Simulation summary

With HSE06+D3, we obtain for LiSbS₂ (space group Pnma, #62) a volumetric mass density of 3.720 g/cm³, a mean nearest-neighbour distance of 2.420 Å, a cell parameter along the b axis of 3.847 Å, a lattice parameter c of 15.14 Å and a Li-site bond length averaged over the 4 nearest neighbours of 2.436 Å.

With r²SCAN-L, we obtain for Zr₂S (space group P6₃/mmc, #194) a calculated bandgap energy of 0.00 eV.

With MACE-MPA-0 (machine-learned potential), we obtain for PtO (space group F-43m, #216) an energy per atom referenced to the P42/m structure of 791.4 meV per atom.

With PET-OMat-S (machine-learned potential), we obtain for CdZnTe2 (space group Pna21) (-3.6% uniaxial strain along [001]) a strain energy per atom of 8.376 meV per atom and an axial stress under uniaxial loading (tensile positive) of -2.266 GPa.

With r2SCAN, we obtain for Cd₂SiO₄ (space group Pbam, #55) a formation energy of -1.89 eV/atom.

Calculations on Rb2SnPbAsBi (space group Cm) with HSE06 yield a calculated bandgap energy of 0.26 eV.

Calculations on Na₂CsPO₄ (space group I-42m, #121) with PBEsol yield a bulk modulus B of 49 GPa.

Calculations on ScCa2TaO6 (space group Fm-3m) (on the lattice of ScPb2TaO6) with BEEF-vdW yield a calculated lowest direct band-gap energy E_dir of 3.138 eV.

Calculations on NiCo₈Nb₃ (space group P3m1, #156) (pressurized to 12 GPa) with PBEsol yield a net magnetic moment μ of 0.10 μB per atom.

With SOGGA, we obtain for HgSn₂PbTe₄ (space group Imma, #74) (Imma site ordering, fraction of unlike pairs = 62%) (remark: doubtful: it includes the strain energy of another functional's geometry) a formation energy of -0.21 eV/atom.

With PBE+U, we obtain for Sn₄Cu₉Eu (space group I4/mcm, #140) a net magnetic moment μ of 0.50 μB per atom.

With r²SCAN+D3(BJ), we obtain for CS2 (space group R-3c) a calculated bandgap energy of 3.14 eV.